| compound | space group | case | functional | remark | result |
|---|---|---|---|---|---|
| MnAu2Ga | Fm-3m | -1.2% uniaxial strain along [110] | r²SCAN | doubtful: the k-mesh, or the interpolation on it, may be too coarse | strain energy 0.529 meV atom⁻¹; σ (uniaxial, tension positive) -0.591 GPa |
| Al2PSb | R3m, no. 160 | uniaxial strain ε = +0.75% along [0001] | r²SCAN | - | strain energy 0.560 meV atom⁻¹; σ (uniaxial, tension positive) 0.962 GPa |
| Ruddlesden-Popper Ba2ZrO4 | I4/mmm | +2.25% shear strain between [110] and [001] | PET-OMAD-S (machine-learned potential) | - | strain energy 1.164 meV atom⁻¹; shearing stress (τ) 1.002 GPa |
| Sr4Sb2O | I4mm, no. 107 | uniaxial strain ε = +1% along [001] | r²SCAN | - | strain energy 0.406 meV atom⁻¹; σ (uniaxial, tension positive) 0.435 GPa |
| tetragonal BaO2 | I4/mmm | +0.75% uniaxial strain along [110] | GGA-PBEsol | - | strain energy 0.286 meV atom⁻¹; σ (uniaxial, tension positive) 0.977 GPa |
| ZnN6 | P21/c, no. 14 | ε_biax = +2% in the (001) plane, all other strains zero | rVV10 | - | strain energy 2.092 meV atom⁻¹; ⟨σ∥⟩ (tension positive) 1.134 GPa |
| InAuS2 | R-3m, no. 166 | uniaxial strain ε = +1% along [0001] | PET-MAD-S 1.6+D3(BJ) (machine-learned potential) | - | strain energy 1.481 meV atom⁻¹; σ (uniaxial, tension positive) 2.046 GPa |
| antiperovskite Sr3NSb | Pm-3m | -3% biaxial strain in the (001) plane | AM05 | - | strain energy 20.07 meV atom⁻¹; ⟨σ∥⟩ (tension positive) -4.100 GPa |
| RuTa5 | Cmmm, no. 65 | uniaxial strain ε = +3% along [100] | PET-OMat-S (machine-learned potential) | - | strain energy 7.109 meV atom⁻¹; σ (uniaxial, tension positive) 4.543 GPa |
| B3N2P | I-4m2 | -2.4% uniaxial strain along [110], other dimensions held | GGA-PBEsol | - | strain energy 7.641 meV atom⁻¹; σ (uniaxial, tension positive) -13.36 GPa |
| CsCl-type RhIn | Pm-3m | +0.8% biaxial strain in the (110) plane | PET-OMat-S (machine-learned potential) | - | strain energy 1.407 meV atom⁻¹; ⟨σ∥⟩ (tension positive) 1.628 GPa |
| WMgS4 | P2/c, no. 13 | biaxial ε∥ = -4.5%, (100) plane | r²SCAN | - | strain energy 32.29 meV atom⁻¹; ⟨σ∥⟩ (tension positive) -5.673 GPa |